Formula, Symmetry, Case, Functional, Remark, Electron effective mass [electron masses]
K2MgCdP2, P-4m2, -, rMGGAC, -, 0.23
ScGa2AlN4, I-4, -, GAM, -, 0.47
BiSc3Te6, R3m, -, TASK, -, 0.80
CsBeAs, P-6m2, -, DFT (PBEsol), -, 0.33
K6OTe2, Fm-3m, -, TASK, -, 0.46
YSeCl, F-43m, -, rSCAN, -, 0.75
Ga2BP3, I-4m2, on the lattice of Al2BP3, mBJ, -, 0.42
Sr2CdB2O6, C2/m, -, SCAN, -, 0.46
YInGaAlP4, Pm, -, DFT-LDA, doubtful, 0.17
CAl4Cl6O, R3m, -, HSE06+D3(BJ), -, 1.04
Rb2AuH5, I4mm, -, DFT (PBEsol), -, 1.10
Al5As2Sb3, R3m, -, HSE06 hybrid DFT, -, 0.13
BaSr3Cl4I4, I4mm, -, SG4, -, 0.45
SrBaNBr, R-3m, -, r2SCAN meta-GGA, -, 0.57
ZnSc4P4S, R3m, -, r²SCAN+SOC, -, 4.19
Li3AsO4, I-42m, -, r²SCAN+D3(BJ), -, 0.58
Cd2HgZnS4, Pmm2, -, WC, -, 0.10
ScGaSb2S6, Pm, -, DFT-LDA, doubtful, 0.48
Ba3SrMg2As4, Cm, -, r2SCAN meta-GGA, -, 0.39
LiCu2VSe3S, Cm, -, HLE16, -, 3.14
InBiV2O8, I-4m2, -, HSE06 hybrid DFT, -, 2.53
LuAlBr6, C2, -, r²SCAN+D3(BJ)-ATM+SOC, doubtful, 0.77
SnPtS4, P3m1, 1 + 1 superlattice, r²SCAN+rVV10, -, 0.53
YSc4AlN6, Pmmm, -, LAK, doubtful, 0.31
Zr2TiPt3GeSi2, Imm2, -, GLLB-SC, doubtful, 1.08
Pb6SSe3Te2, Pmm2, -, HSE06 hybrid DFT, doubtful, 0.16
MgGa2Te4, R-3m, -, HSE06+D3(BJ), -, 0.11
Mg2GaPN4, Pmn21, -, DFT (PBEsol), -, 0.31
BaSrPBr, R3m, -, vdW-DF, -, 0.66
CsYSe2, R3m, -, DFT-LDA, -, 0.53
LiAgTa2Se6, R3, -, DFT (PBEsol), -, 0.39
La2AgP2O, C2/m, -, HSE06 hybrid DFT, -, 0.32